Crystal, Symmetry, System, Method, Remark, Result
hydroxylated beta-Ga2O3 (010) surface with 5.8 terminal and 5.8 bridging OH groups per square nanometre, -, "reaction O-H* + GaI3 → O-GaI2* + HI (first ligand exchange), 1.37 nm² simulation cell", r2SCAN+rVV10, -, "zero-point energy correction to the activation energy from the adsorbed state -0.17 eV; ΔZPE of the transition state relative to the separated reactants -0.14 eV; zero-point energy correction to the adsorption energy before reaction 0.02 eV; ZPE correction to the reaction energy, separated reactants → separated products -0.14 eV"
a-In-Ga-O (cation ratio In:Ga = 1:2), -, "O atom (bonded to 1 In and 2 Ga; 3.89 Å from the defect) at interstitial H (charge -1; as a hydroxyl; nearest metals Ga at 2.5 Å, Ga at 2.6 Å, In at 2.8 Å, In at 3.0 Å and In at 3.1 Å)", LAK on r2SCAN geometries, "such values missed their lab check; a learned potential made the glass; metals trap two of the electrons, and in HSE06 such forms are almost never as stable as charge +1; includes a lasting rearrangement of the glass", C_Q(¹⁷O) 4.23 MHz
an extra La atom in amorphous ZrSiO4, -, "charge +2, Fermi level at mid-gap, mean over cells' lowest sites", r²SCAN, not checked against measurements; a learned potential made the glass; charge or spin leaves the guest in some cells, insertion energy relative to bulk La -5.00 eV; solution energy referenced to the isolated La atom -8.93 eV
"gas-phase electron–CoCl(CO)3 collision process yielding the Co(CO)3⁺ fragment ion, a neutral Cl atom and 2 free electrons", -, -, CCSD(T)//ωB97X-D3(BJ), not checked against measurements; some of this molecule's thresholds have a large triples correction; a ground state's spin is unsure, thermochemical onset at 0 K 10.79 eV
unpassivated (110) face of rutile-structured GeO2, -, "ordered monolayer of the phosphonic acid C6H7O3P (R-PO(OH)2 → RPO3H* + H*, R = phenyl, H* on a surface anion), 4.2 molecules per square nanometre, with 3 in the computational cell", rev-vdW-DF2, "this kind of calculation missed its lab check; sensitive to the slab's thickness; such tilts were far too large; not every molecule is bonded to the surface; protons moved, so the layer isn't quite the equation's product", average tail tilt angle from the surface normal 21 degrees
monoclinic HfO2, -, "Hf-site Lu complexed with the Cu interstitial, charge -1, spin 1/2, about C1 symmetry, nucleus: O with 1 Cu at 1.96 Å, 2 Hf at 2.07 to 2.11 Å and 1 Lu at 2.22 Å, 1.96 Å from the atom with the most spin", r2SCAN on HSE06 geometries, this charge is never the stable one; in a test radical the isotropic part was over 25% off the all-electron value, isotropic ¹⁷O HFCC -32.7 MHz; electron–nuclear dipolar coupling constant T for ¹⁷O (A∥ = A_iso + 2T) -12.7 MHz
Q³ α-cristobalite SiO2(101) surface (4.9 SiOH nm⁻²), -, "loss peak (mostly the O-H stretch of weakly hydrogen-bonded OH bonded to Si) in the infrared difference spectrum (after less before, reacting groups only, field normal to the surface, 20 cm-1 line width) of the step O-SiMe3* + SiH2(NEt2)2 → O-SiH2(NEt2)* + SiMe3(NEt2) (earlier: SiMe3(NMe2) binds at O-H and loses NMe2 as HNMe2), slab model with a cell area of 1.6 nm²", r2SCAN+rVV10, such values missed their lab check in r2SCAN+rVV10; the product may have lower forms, harmonic wavenumber 3695 cm^-1
monoclinic ZrO2, P21/c, "La on Zr's site next to Ta on Zr's site, charge -1, spin 1/2, about C1 symmetry", r2SCAN on HSE06 geometries, -, net spin magnetization summed over all La sites 0.00 electrons; net spin magnetization summed over all O sites 0.25 electrons; net spin magnetization summed over all Ta sites 0.58 electrons; net spin magnetization summed over all Zr sites 0.16 electrons
ZrSiO4, I41/amd, interstitial Mg, r2SCAN with HSE06 band edges, the carriers may be the host's own; a lower state may be missing; a charge may not be stable, "zero-phonon transition energy for hole capture by the q = +1 defect 5.29 eV; Franck–Condon shift for hole capture at charge +1 0.67 eV; ⟨ħω⟩ (h⁺ capture, initial q = +1) 94 meV; Huang–Rhys factor S (lower bound, hole capture, q = +1) 7.1; classical activation energy for non-radiative capture of a hole by the defect with charge +1 8.00 eV; PL FWHM (300 K, hole capture, initial charge +1) 0.61 eV"
orthorhombic NiSi, Pnma, "Si-site Sc, rich limits from the elemental reference phases or the onset of spontaneous vacancy formation, neglecting secondary compound phases", PBEsol on r2SCAN geometries, not checked against measurements, "solution energy of Sc under Ni-rich conditions, relative to bulk Sc -0.82 eV; solution energy of Sc under Si-rich conditions, relative to bulk Sc 0.36 eV"
"Si dangling bond, Si_3 backbonds, near the SiO2/Si0.75Ge0.25(001) interface with Si0.75Ge0.25 pseudomorphic to Si", -, "0.8 Å into the Si0.75Ge0.25 from interface 2, total charge +1, reaction: Si-H → H in one of that atom's back bonds", r²SCAN, one path at one site in one model; the products have a lower arrangement; the same calculation in HSE06 missed its lab check, "Ea,rev 0.24 eV"
a-Ga-Zn-O (cation ratio Ga:Zn = 2:1), -, "O atom (of a hydroxyl; neighbours Ga at 1.90 Å (which has 4 O), Zn at 2.11 Å (5 O), Zn at 2.14 Å (5 O); H at 1.000 Å; 1.0 Å from the defect) at interstitial H (charge +1; as a hydroxyl; nearest metals Ga at 2.3 Å, Zn at 2.4 Å, Ga at 2.5 Å, Ga at 2.5 Å and Zn at 2.6 Å), broadened by 1 eV, energy scale aligned to the experimental peak of ZnO", LAK with a full core hole on r2SCAN geometries, not checked against measurements; a learned potential made the glass, O K-edge absorption cross section at the 1st of 2 peaks 1.06 Mb; absolute height of the 2nd of 2 peaks in the oxygen K-edge absorption spectrum 1.69 Mb